Computed values

We ran GFN1-xTB (tight binding) on B2PAs (I-42d) (+1.6% uniaxial strain along [001]) and found that its computed electronic band gap is 1.54 eV.
We ran HSE on Zr3NbFe2 (P4/mmm) and found that its stiffness matrix element C33 is 209.3 GPa, its stiffness matrix element C44 is 92.74 GPa, its ν_VRH is 0.269, its aggregate compressional wave velocity VP is 5.783 km/s, its vt (polycrystal) is 3.252 km/s and its θD from elastic constants is 416.1 K.
When manganese tetraboride (Pnnm) (uniaxial [100] strain of +2.25%, laterally clamped) is calculated with AM05, the density of states within about 0.2 eV of the Fermi energy is 0.220 states/eV per atom, the spin polarization P close to the Fermi level is -6.59 % and the maximum site-projected spin moment is 0.538 μB.
When carbon diselenide (P42/mnm) (P = 0.5 GPa) is calculated with HSE06+D3, the volume per atom is 31.4 Å3/atom.
We ran MACE-MPA-0 (machine-learned potential) on NiPt2Fe4Mn (P2/m) (atomic ordering with P2/m symmetry) and found that its bulk elastic modulus is 168 GPa.
When Zn3Be3Se4Te2 (P3m1) is calculated with GGA-PBEsol, the formation energy is -0.52 eV atom⁻¹.
We ran r²SCAN on CdBaCs2As2 (Pccm) and found that its computed electronic band gap is 0.94 eV.
We ran r²SCAN on Cs3SO4H (P-43m) (+1% strain applied along the [111] axis) and found that its direction-averaged hole mass mh (harmonic mean) is 0.583 m₀, its strain energy per atom is 0.108 meV/atom and its σ (uniaxial, tension positive) is 0.266 GPa.
When BiLuSr2O6 (C2/m) is calculated with GGA-PBEsol, the formation energy is -2.53 eV atom⁻¹.
When Ta3Pd (Pm-3n) is calculated with GGA-PBEsol, the bulk elastic modulus is 223 GPa.
When PtRh3Ca2 (R-3m) (P = 2.5 GPa) is calculated with r²SCAN, the volume per atom is 17.6 Å3/atom.
We ran PET-OMAD-S (machine-learned potential) on GaAlIn2Se4 (P1) (biaxially strained by -1.6% in the (010) plane) and found that its volume per atom is 25.2 Å3/atom.
When Ga3PAsSb (P3m1) (25% unlike-species pairs, P3m1 ordering) is calculated with GGA-PBEsol, the volume per atom is 23.7 Å3/atom.
We ran r²SCAN on Zn3Hf5 (P4/mmm) (biaxially strained by -2% in the (001) plane) and found that its volume per atom is 18.8 Å3/atom.
When Al6InZnCo8 (Fmmm) is calculated with MACE-MPA-0 (machine-learned potential) (remark: without LO-TO splitting), the highest phonon wavenumber at q = 0 (without LO–TO splitting) is 358 cm-1.
We ran r²SCAN on CsCl-type plutonium monoselenide and found that its θD from elastic constants is 211.8 K.